First-principles data

[scalar-relativistic ωB97M-V] isolated neutral Al–Sn diatomic system, pair energy minus the sum of the isolated-atom energies, lowest state found (remark: not checked against measurements): interaction energy at a separation of 0.2 Å = 11476.9 eV, interaction energy at a separation of 0.25 Å = 7068.9 eV, interaction energy at a separation of 0.3 Å = 4698.6 eV, interaction energy at a separation of 0.35 Å = 3275.5 eV, interaction energy at a separation of 0.45 Å = 1666.1 eV, interaction energy at a separation of 0.5 Å = 1228.2 eV
[scalar-relativistic Hartree-Fock] an isolated pair of neutral Sr and Lu atoms, lowest electronic state found, relative to the separate atoms (remark: not checked against measurements): interaction energy at a separation of 0.8 Å = 561.4 eV, interaction energy at a separation of 0.9 Å = 352.2 eV, interaction energy at a separation of 1 Å = 227.3 eV, interaction energy at a separation of 1.1 Å = 150.4 eV, interaction energy at a separation of 1.2 Å = 101.3 eV, interaction energy at a separation of 1.3 Å = 69.80 eV
[scalar-relativistic PBE0] an isolated pair of neutral Mo and Sn atoms, lowest electronic state found, relative to the separate atoms (remark: not checked against measurements): interaction energy at a separation of 0.35 Å = 8303.9 eV, interaction energy at a separation of 0.4 Å = 5692.7 eV, interaction energy at a separation of 0.45 Å = 4071.3 eV, interaction energy at a separation of 0.5 Å = 3018.1 eV, interaction energy at a separation of 0.6 Å = 1735.6 eV, interaction energy at a separation of 0.7 Å = 1010.2 eV
[scalar-relativistic Hartree-Fock] an isolated pair of neutral Co and Os atoms, lowest electronic state found, relative to the separate atoms (remark: not checked against measurements; lacks spin-orbit coupling, which matters here): interaction energy at a separation of 1.6 Å = 12.22 eV, interaction energy at a separation of 1.8 Å = 5.236 eV, interaction energy at a separation of 2 Å = 2.007 eV
[scalar-relativistic LDA] isolated neutral Li–Re diatomic system, pair energy minus the sum of the isolated-atom energies, lowest state found (remark: not checked against measurements): interaction energy at a separation of 0.4 Å = 701.1 eV, interaction energy at a separation of 0.45 Å = 501.9 eV, interaction energy at a separation of 0.5 Å = 365.8 eV, interaction energy at a separation of 0.6 Å = 204.4 eV
[scalar-relativistic r2SCAN] isolated neutral Al–Se diatomic system, pair energy minus the sum of the isolated-atom energies, lowest state found (remark: not checked against measurements): interaction energy at a separation of 0.2 Å = 8426.8 eV, interaction energy at a separation of 0.25 Å = 5278.5 eV, interaction energy at a separation of 0.3 Å = 3446.3 eV, interaction energy at a separation of 0.35 Å = 2333.0 eV, interaction energy at a separation of 0.4 Å = 1641.7 eV, interaction energy at a separation of 0.45 Å = 1198.2 eV
[scalar-relativistic LDA] isolated neutral B–Sc diatomic system, pair energy minus the sum of the isolated-atom energies, lowest state found (remark: not checked against measurements): interaction energy at a separation of 0.1 Å = 7843.0 eV, interaction energy at a separation of 0.125 Å = 5518.3 eV, interaction energy at a separation of 0.15 Å = 4085.5 eV, interaction energy at a separation of 0.2 Å = 2443.6 eV, interaction energy at a separation of 0.25 Å = 1553.0 eV, interaction energy at a separation of 0.3 Å = 1029.0 eV
[scalar-relativistic PBE0] isolated neutral N–Sn diatomic system, pair energy minus the sum of the isolated-atom energies, lowest state found (remark: not checked against measurements): interaction energy at a separation of 1 Å = 57.61 eV, interaction energy at a separation of 1.1 Å = 35.36 eV, interaction energy at a separation of 1.2 Å = 20.62 eV, interaction energy at a separation of 1.3 Å = 11.01 eV, interaction energy at a separation of 1.4 Å = 4.902 eV, interaction energy at a separation of 1.5 Å = 1.177 eV
[scalar-relativistic ωB97M-V] an isolated pair of neutral O and La atoms, lowest electronic state found, relative to the separate atoms (remark: not checked against measurements): interaction energy at a separation of 0.6 Å = 491.1 eV, interaction energy at a separation of 0.7 Å = 298.7 eV, interaction energy at a separation of 0.8 Å = 182.0 eV, interaction energy at a separation of 0.9 Å = 105.6 eV, interaction energy at a separation of 1 Å = 58.14 eV, interaction energy at a separation of 1.1 Å = 29.86 eV
[scalar-relativistic r2SCAN] isolated neutral Mg–Lu diatomic system, pair energy minus the sum of the isolated-atom energies, lowest state found (remark: not checked against measurements): interaction energy at a separation of 2 Å = 3.416 eV, interaction energy at a separation of 2.2 Å = 1.783 eV, interaction energy at a separation of 2.4 Å = 0.890 eV, interaction energy at a separation of 2.6 Å = 0.259 eV, interaction energy at a separation of 2.8 Å = -0.162 eV, interaction energy at a separation of 3 Å = -0.358 eV
[scalar-relativistic ωB97M-V] isolated neutral Be–Na diatomic system, pair energy minus the sum of the isolated-atom energies, lowest state found (remark: not checked against measurements): interaction energy at a separation of 0.25 Å = 709.1 eV, interaction energy at a separation of 0.3 Å = 498.7 eV, interaction energy at a separation of 0.35 Å = 372.5 eV, interaction energy at a separation of 0.4 Å = 281.3 eV, interaction energy at a separation of 0.45 Å = 211.6 eV, interaction energy at a separation of 0.5 Å = 159.4 eV
[scalar-relativistic CCSD(T)] isolated neutral N–Sc diatomic system, pair energy minus the sum of the isolated-atom energies, lowest state found (remark: not checked against measurements): interaction energy at a separation of 0.1 Å = 10776.5 eV, interaction energy at a separation of 0.125 Å = 7562.5 eV, interaction energy at a separation of 0.15 Å = 5572.8 eV, interaction energy at a separation of 0.2 Å = 3276.8 eV, interaction energy at a separation of 0.25 Å = 2054.0 eV, interaction energy at a separation of 0.3 Å = 1358.3 eV
[scalar-relativistic PBE0] an isolated pair of neutral Br and Rb atoms, lowest electronic state found, relative to the separate atoms (remark: not checked against measurements): interaction energy at a separation of 0.3 Å = 8280.4 eV, interaction energy at a separation of 0.35 Å = 5605.0 eV, interaction energy at a separation of 0.4 Å = 3884.9 eV, interaction energy at a separation of 0.45 Å = 2783.4 eV, interaction energy at a separation of 0.5 Å = 2069.3 eV, interaction energy at a separation of 0.6 Å = 1137.3 eV
[scalar-relativistic r2SCAN] an isolated pair of neutral Ge and Bi atoms, lowest electronic state found, relative to the separate atoms (remark: not checked against measurements): interaction energy at a separation of 0.35 Å = 9171.3 eV, interaction energy at a separation of 0.4 Å = 6339.2 eV, interaction energy at a separation of 0.45 Å = 4485.0 eV, interaction energy at a separation of 0.5 Å = 3201.9 eV, interaction energy at a separation of 0.6 Å = 1707.8 eV, interaction energy at a separation of 0.7 Å = 984.2 eV
[scalar-relativistic LDA] an isolated pair of neutral F and La atoms, lowest electronic state found, relative to the separate atoms (remark: not checked against measurements): interaction energy at a separation of 0.6 Å = 539.9 eV, interaction energy at a separation of 0.7 Å = 328.5 eV, interaction energy at a separation of 0.8 Å = 194.4 eV, interaction energy at a separation of 0.9 Å = 112.2 eV, interaction energy at a separation of 1 Å = 63.55 eV, interaction energy at a separation of 1.1 Å = 35.07 eV
[scalar-relativistic LDA] isolated neutral Cl–Rh diatomic system, pair energy minus the sum of the isolated-atom energies, lowest state found (remark: not checked against measurements): interaction energy at a separation of 2 Å = -4.390 eV
[scalar-relativistic PBE0] an isolated pair of neutral N and Te atoms, lowest electronic state found, relative to the separate atoms (remark: not checked against measurements): interaction energy at a separation of 0.15 Å = 11831.5 eV, interaction energy at a separation of 0.2 Å = 6846.6 eV, interaction energy at a separation of 0.25 Å = 4237.0 eV, interaction energy at a separation of 0.3 Å = 2785.4 eV, interaction energy at a separation of 0.35 Å = 1936.4 eV, interaction energy at a separation of 0.4 Å = 1401.8 eV
[scalar-relativistic PBE0] isolated neutral Al–Ti diatomic system, pair energy minus the sum of the isolated-atom energies, lowest state found (remark: not checked against measurements): interaction energy at a separation of 0.45 Å = 867.1 eV, interaction energy at a separation of 0.5 Å = 639.1 eV, interaction energy at a separation of 0.6 Å = 375.7 eV, interaction energy at a separation of 0.7 Å = 241.8 eV, interaction energy at a separation of 0.8 Å = 164.4 eV, interaction energy at a separation of 0.9 Å = 108.6 eV
[scalar-relativistic r2SCAN] isolated neutral Rh–Sb diatomic system, pair energy minus the sum of the isolated-atom energies, lowest state found (remark: not checked against measurements): interaction energy at a separation of 1.4 Å = 43.65 eV, interaction energy at a separation of 1.5 Å = 26.83 eV, interaction energy at a separation of 1.6 Å = 15.68 eV, interaction energy at a separation of 1.8 Å = 3.938 eV, interaction energy at a separation of 2 Å = -0.586 eV, interaction energy at a separation of 2.2 Å = -1.932 eV
[scalar-relativistic CCSD(T)] isolated neutral Zn–Lu diatomic system, pair energy minus the sum of the isolated-atom energies, lowest state found (remark: not checked against measurements): interaction energy at a separation of 1.5 Å = 18.66 eV, interaction energy at a separation of 1.6 Å = 12.97 eV, interaction energy at a separation of 1.8 Å = 6.543 eV, interaction energy at a separation of 2.2 Å = 1.357 eV, interaction energy at a separation of 2.4 Å = 0.358 eV, interaction energy at a separation of 2.6 Å = -0.117 eV
[scalar-relativistic CCSD(T)] isolated neutral O–Ga diatomic system, pair energy minus the sum of the isolated-atom energies, lowest state found (remark: not checked against measurements; less sure, as one determinant describes the pair poorly): interaction energy at a separation of 0.3 Å = 2040.9 eV
[scalar-relativistic ωB97M-V] an isolated pair of neutral Ti and Ge atoms, lowest electronic state found, relative to the separate atoms (remark: not checked against measurements): interaction energy at a separation of 2 Å = -0.079 eV, interaction energy at a separation of 2.2 Å = -1.162 eV
[scalar-relativistic PBE0] isolated neutral Be–F diatomic system, pair energy minus the sum of the isolated-atom energies, lowest state found (remark: not checked against measurements): interaction energy at a separation of 0.05 Å = 7544.3 eV, interaction energy at a separation of 0.07 Å = 4847.3 eV, interaction energy at a separation of 0.1 Å = 2928.1 eV, interaction energy at a separation of 0.125 Å = 2076.5 eV, interaction energy at a separation of 0.15 Å = 1532.1 eV, interaction energy at a separation of 0.2 Å = 899.7 eV
[scalar-relativistic ωB97M-V] an isolated pair of neutral Sb and Cs atoms, lowest electronic state found, relative to the separate atoms (remark: not checked against measurements): interaction energy at a separation of 0.8 Å = 793.5 eV, interaction energy at a separation of 0.9 Å = 508.7 eV, interaction energy at a separation of 1 Å = 329.2 eV, interaction energy at a separation of 1.1 Å = 218.8 eV, interaction energy at a separation of 1.2 Å = 149.5 eV, interaction energy at a separation of 1.3 Å = 104.2 eV